Computed values

Compound; System; Method; Remark; Calculated mean energy of the fourth-lowest majority-spin impurity band in the gap (above the valence band edge) [eV]; Calculated bottom of the fourth-lowest majority-spin impurity band in the gap (above the valence band edge) [eV]; Calculated top of the fourth-lowest majority-spin impurity band in the gap (above the valence band edge) [eV]; Filling of the fourth-lowest majority-spin impurity band in the gap [%]; Share on V of the fourth-lowest majority-spin impurity band in the gap [%]; Share on V's neighbors of the fourth-lowest majority-spin impurity band in the gap [%]
1.3×10²¹ cm⁻³ V-doped SiC (polytype 4H, P63mc, C-site dopant fraction 2.78%); neutral periodic dopants at a hexagonal site (4 Si neighbours), undoped r2SCAN lattice, m site symmetry, no spin-orbit; TASK on r2SCAN geometries; "not checked against measurements; another form is close in energy, and other methods may prefer it"; 1.74; 1.65; 1.81; 100; 70; 8.0